Calculated properties

Al2 Pd1 (space group Fm-3m), Mo_Al defect, 1 in 32 by r2SCAN+D3(BJ) (remark: doubtful) -> substitutional energy 2.85 eV